According to r²SCAN, tetragonal LaRuRhAs2 [I-4m2, tetragonal] has an electronic DOS in a window of about ±0.2 eV centered on the Fermi energy of 0.467 states/eV per atom, an unscreened plasma energy averaged over polarisation directions of 3.557 eV, a Drude ħω_p (ab-plane component) of 3.400 eV, a Drude plasma energy ħω_p along the c axis of 3.851 eV, an orientationally averaged ρλ figure of merit of 20.49 10⁻¹⁶ Ω m² and an in-plane ρ0 × λ (⊥ c) of 22.59 10⁻¹⁶ Ω m².

At the HSE level, Sc2InAlN4 [P3m1] shows a theoretical Eg (direct) of 2.765 eV.

According to r²SCAN, Al2AsSb [P3m1] (-0.5% biaxial strain in the (0001) plane) has an average volume per atom of 25.9 A^3/atom.

According to r²SCAN, trigonal ScGaAl2N4 [P3m1, trigonal] (+0.5% uniaxial strain along [0001]) has an average volume per atom of 11.6 A^3/atom.

At the GGA-PBEsol level, trigonal Ga3AlAs4 [P3m1, trigonal] shows a mass per unit volume of 4.899 g/cm^3, a mean nearest-neighbour distance of 2.449 Å, a unit-cell parameter a of 3.992 Å, a c lattice constant of 13.16 Å and a mean Ga-site bond distance (CN = 4) of 2.452 Å.

According to SG4, Si6C3Sn2Ge [Fmm2] (remark: doubtful: differences from other cells or methods may come from unequal k-meshes, smearings or other settings) has a maximum zone-centre phonon frequency ω_max of the modelled cell of 700.3 1/cm.

According to SevenNet-l3i5+D3(BJ) (machine-learned potential), monoclinic Cs2Li2SnO4 [C2/m, monoclinic] has an average volume per atom of 15.2 A^3/atom.

According to GGA-PBEsol, orthorhombic Zr3PdAu5Al3 [Imm2, orthorhombic] has a lowest ω_opt(Γ) (< 0 if imaginary) of 28.15 1/cm.

According to WC, Nb10MnRe [I4/mmm] has an electronic DOS in a window of about ±0.4 eV centered on the Fermi energy of 0.981 states/eV per atom.

At the r2SCAN0 level, tetragonal AlBP2 [P-4m2, tetragonal] (-1.5% uniaxial strain along [110]) shows a theoretical Eg (direct) of 2.311 eV.

At the GGA-PBEsol level, tetragonal BaLa2Zn3 [P4/mmm, tetragonal] shows a lowest ω_opt(Γ) (< 0 if imaginary) of 55.57 1/cm.

According to HSE, Ba2La4SO7 [R3m] (+4.5% biaxial strain in the (0001) plane) has an εzz (z normal to the (0001) plane) of -3.022 %.